Simulation summary

PET-OMAD-S (machine-learned potential) gives tetragonal Cs₂K₂Mg₄SbAs₃ (space group I4mm) (biaxial ε∥ = +0.75%, (001) plane) an energy relative to the unstrained structure of 0.533 meV/atom and a half-trace of the in-plane stress tensor (compression negative) of 0.366 GPa. DFT (PBEsol) gives hexagonal BaNiO₃ (barium nickelate) (space group P6₃mc) (-1.5% uniaxial deformation along [11-20]) an energy relative to the unstrained structure of 1.400 meV/atom and a tension-positive uniaxial stress of -2.172 GPa. DFT (PBEsol) predicts that Ag2HgSnS4 (space group I-42m) (+0.5% uniaxial strain along [001]) has an energy relative to the unstrained structure of 0.049 meV/atom and a tension-positive uniaxial stress of 0.133 GPa. LAK predicts that orthorhombic AlB₂N₃ (space group Imm2) (biaxial ε∥ = +1%, (010) plane) has an energy relative to the unstrained structure of 2.675 meV/atom and a half-trace of the in-plane stress tensor (compression negative) of 6.705 GPa. DFT (PBEsol) predicts that rhombohedral LuZnPO (space group R-3m) (-1.6% uniaxial deformation along [1-100]) has an energy relative to the unstrained structure of 2.046 meV/atom and a tension-positive uniaxial stress of -2.654 GPa. HSE06 hybrid DFT predicts that trigonal Ga₃AlAsSb₃ (space group P3m1) (-2% uniaxial deformation along [11-20]) has an energy relative to the unstrained structure of 3.281 meV/atom and a tension-positive uniaxial stress of -1.946 GPa. MACE-MPA-0+D3(BJ) (machine-learned potential) gives scheelite-type yttrium orthovanadate (-3% biaxial strain in (100), no Poisson relaxation) an energy relative to the unstrained structure of 23.08 meV/atom and a half-trace of the in-plane stress tensor (compression negative) of -10.80 GPa. optPBE-vdW predicts that tetragonal Na₂HgSiS₄ (space group I-42m) (-4.5% uniaxial deformation along [110]) has an energy relative to the unstrained structure of 9.377 meV/atom and a tension-positive uniaxial stress of -2.599 GPa.